Computed values

Calculations on molybdenum(III) bromide (MoBr3) (space group C2/m, no. 12) (same cell size and shape as MoCl3) with r2SCAN meta-GGA yield a theoretical VBM–CBM gap of 1.7 eV.
With r2SCAN meta-GGA, we obtain for Pt2ZrS3Se3 (space group P3m1, no. 156) (P = 2 GPa) a theoretical VBM–CBM gap of 0.0 eV.
Calculations on PdMnO2 (space group R-3m, no. 166) with HSE06 hybrid DFT (remark: doubtful: the run may have ended in a false, metastable or unconverged electronic or spin state) yield a theoretical VBM–CBM gap of 0.0 eV.
Calculations on ZnBeSe2 (space group I-42d, no. 122) with DD-RSH-CAM yield a theoretical VBM–CBM gap of 4.0 eV.
With HSE06 hybrid DFT, we obtain for CsRbCa2Sb2 (space group P4mm, no. 99) a theoretical VBM–CBM gap of 2.1 eV.
Calculations on VAg3 (space group Pm-3m, no. 221) with r2SCAN+rVV10 yield a theoretical VBM–CBM gap of 0.0 eV.
Calculations on Cu2CdSnSe3Te (space group Cm, no. 8) (biaxially strained by -1.5% in the (010) plane) with LAK yield a theoretical VBM–CBM gap of 0.2 eV.
Calculations on GdIr2Ga2 (space group I4/mmm, no. 139) (-1% strain applied along the [001] axis) with MS-B86bl yield a theoretical VBM–CBM gap of 0.0 eV.